DFT results

According to ωB97X-D3(BJ), the initial complex of MoOF$_{4}$ with Zn(C$_{2}$H$_{5}$)$_{2}$ on the gas-phase ligand-exchange pathway to MoO(C$_{2}$H$_{5}$)F$_{3}$ + Zn(C$_{2}$H$_{5}$)F (singlet) has a r(Zn–F) for the bond made in the reaction of 2.55 angstrom and a Mayer bond order of the Zn–F bond formed in the reaction of 0.04.